Computed values

[ωB97X-D3(BJ)] the transition state of the gas-phase protolysis RhCl3 + (CH3)3CNH2 → Rh((CH3)3CNH)Cl2 + HCl, singlet path: H···Cl separation in the nascent bond = 1.31 Å, MBO(H···Cl) for the bond being formed = 0.88
[ωB97X-D3(BJ)] first-order saddle point on the gas-phase protolysis pathway from RuCl2(CO)3 + HI to RuClI(CO)3 + HCl, singlet path: H···Cl separation in the nascent bond = 1.98 Å, MBO(H···Cl) for the bond being formed = 0.16
[ωB97X-D3(BJ)] transition state of the gas-phase silylation Ni(tmeda)Cl2 + SiH4 → Ni(tmeda)(SiH3)Cl + HCl, triplet path; tmeda: tetramethylethylenediamine: H···Cl separation in the nascent bond = 1.38 Å, MBO(H···Cl) for the bond being formed = 0.71
[ωB97X-D3(BJ)] encounter complex in the gas-phase protolytic reaction of Mo(OH)2Cl3 with H2O yielding Mo(OH)3Cl2 and HCl, doublet: H–Cl distance (bond formed in the reaction) = 2.66 Å, hydrogen-chlorine bond order from Mayer analysis for the bond that the reaction forms = 0.04
[ωB97X-D3(BJ)] reactant-side complex in the gas-phase protolytic ligand exchange IrCl3 + (CH3)2NNH2 → Ir(CH3N(CH3)NH)Cl2 + HCl, triplet: H–Cl distance (bond formed in the reaction) = 2.71 Å, hydrogen-chlorine bond order from Mayer analysis for the bond that the reaction forms = 0.02
[ωB97X-D3(BJ)] TS for the gas-phase reaction of HCl with Si(NH2)4 to give NH3 and SiCl(NH2)3, singlet path, step 2 of 2; second reactant: a molecular model of an amino group; surface modeled: silicon nitride (remark: another of the model's groups binds in the highest saddle, which may lie too low): distance between the H and Cl atoms whose bond is broken in the reaction = 3.54 Å, bond order (Mayer) of the H–Cl bond broken on going from reactants to products = 0.00
[ωB97X-D3(BJ)] the transition state of the gas-phase protolysis Nb(CH3)3Cl2 + HCOOH → Nb(HCOO)(CH3)3Cl + HCl, singlet path: H···Cl separation in the nascent bond = 1.44 Å, MBO(H···Cl) for the bond being formed = 0.67
[ωB97X-D3(BJ)] intermediate complex in the gas-phase protolytic reaction between SiCl(NH2)3 and NH3 forming Si(NH2)4 and HCl, singlet, whose only reacting bonds are the old H-N and the new Si-N: H–Cl distance (bond formed in the reaction) = 1.80 Å, hydrogen-chlorine bond order from Mayer analysis for the bond that the reaction forms = 0.40
[ωB97X-D3(BJ)] the reactant complex of the gas-phase protolysis Mo((CH3)3CN)2Cl2 + N2H4 → Mo((CH3)3CN)2(NH2NH)Cl + HCl, singlet: H–Cl distance (bond formed in the reaction) = 2.56 Å, hydrogen-chlorine bond order from Mayer analysis for the bond that the reaction forms = 0.04